formula  symmetry  system  theory  remark  result  expt.
hexagonal Nb₅VN₆  P6̄, #174  -  DFT-PBEsol  -  average volume per atom 10.9 Å³ per atom  -
MgAl2H8  P-3m1  sheet, 2 layers  HSEsol  -  IP 8.57 eV  -
CuPt-ordered In₂PAs  -  (112̄0) surface plane, 4.2 Å thick layer  HSE06@PBE  -  electron affinity 3.34 eV  -
cubic BeFeCoSi  F4̄3m, #216  -  DFT-PBEsol  -  average volume per atom 9.4 Å³ per atom  -
HfZrO4  P-421m  (001) surface, 6.4 Å film  HSE06@PBE  -  calculated Eg^dir 5.927 eV  -
orthorhombic In₂GaSb₃  Imm2, #44  (010) surface plane, 13.5 Å thick layer  DFT-PBEsol  -  electron affinity 4.18 eV  -
tetragonal Si₂GeSn  P4̄m2, #115  Mg dopant on a Sn site (Mg_Sn), biaxial ε∥ = +2% on (001), 25% Mg  AM05  -  max. atomic spin moment ms 0.001 μ_B  -
orthorhombic IrCo₅  Cmmm, #65  (010) surface plane, 21.0 Å thick layer  DFT-PBEsol  -  surface energy γ 3.03 J m-2  -
monoclinic InGaAl₂O₆  Cm, #8  neutral missing Al atom (v_Al) (4-fold site), 30-atom supercell, elemental reference states  DFT-PBE  doubtful: it includes the strain energy of another functional's geometry  formation energy E_f 11.57 eV  -
tetragonal WAl₄  I4/m, #87  Mo dopant on a W site (Mo_W), 1 out of 5  MACE-MPA-0 (machine-learned potential)  -  substitution energy -0.43 eV  -
WRuO4  P-421m  (001) surface, 11.3 Å film  DFT-PBEsol  -  surface energy γ 1.91 J m-2  -
triclinic K₄Se₃S₃  P1, #1  -  DFT-PBEsol  -  ⟨dNN⟩ for Se 2.264 Å  -
trigonal TaMoN₂  P3̄m1, #164  neutral missing N atom (v_N) (site 2 of 2), 32-atom simulation cell  DFT-PBE  -  electronic density of states near the Fermi level (within about 0.4 eV) 0.437 states/eV per atom  -
tetragonal Na₃VO₄ (trisodium vanadate)  I4̄2m, #121  Mo dopant on a vanadium site (Mo_V), 1 out of 4  DFT-PBEsol  -  M_tot per cell 1 μ_B  -
trigonal GaAl₅Sb₆  P3m1, #156  Si dopant on an Al site (Si_Al) (site 1 of 5), 1 out of 15  DFT-r2SCAN  doubtful  substitution energy 1.76 eV  -
monoclinic ScSbSeTe₂  Cm, #8  sheet, thickness 1 layer  PET-OMat-S+D3(BJ) (machine-learned potential)  -  energy of cleavage 0.41 J m-2  -
Al  Fm-3m  -  AM05  doubtful: the k-mesh, or the interpolation on it, may be too coarse  electronic density of states near the Fermi level (within about 0.4 eV) 0.414 states/eV per atom  -
monoclinic Ir₂SbAsS₂  P2₁, #4  -  PET-OMAD-S+D3(BJ) (machine-learned potential)  without LO-TO splitting  highest Γ-point phonon frequency 394 cm^-1  -
rhombohedral Al₄P₃As  R3m, #160  (112̄0) surface plane, 9.8 Å thick layer  DFT-PBE  -  IP 5.56 eV  -
tetragonal SnCuO₂  P4mm, #99  sheet, N = 4 layers  vdW-DF-cx  doubtful  work function φ 5.16 eV  -
MgZn4Te5  Cm  neutral Zn vacancy (site 1 of 4), 30-atom cell  DFT (LDA)  -  calculated gap between the highest occupied and lowest unoccupied levels 0.000 eV  -
M'-yttrium tantalate  P2/c, #13  neutral native O interstitial (Oᵢ), 24-atom supercell, elemental reference states  DFT-PBEsol  doubtful: it includes the strain energy of another functional's geometry  formation energy E_f 0.93 eV  -
trigonal Ce₂ZrO₆  P3̄m1, #164  (101̄0) surface plane, 13.0 Å thick layer  DFT-PBEsol  -  surface energy γ 1.38 J m-2  -
romarchite (stannous oxide)  -  sheet, N = 3 layers  PBE+D3(BJ)  -  electron affinity 3.79 eV  SnO (P4/nmm): electron affinity 3.8 eV (printed film about 4 nm thick, UPS)